Calculated properties

Within MACE-MPA-0 (machine-learned potential), hafnium silicate (P21, #4) (-1% equibiaxial strain in (001)) is found to have an energy relative to the unstrained cell of -0.033 meV/atom and a mean in-plane stress, positive in tension of -0.101 GPa. Within PBEsol, AlGa3P4 (Amm2, #38) (+0.75% equibiaxial strain in (001)) is found to have an energy relative to the unstrained cell of 0.868 meV/atom and a mean in-plane stress, positive in tension of 0.997 GPa.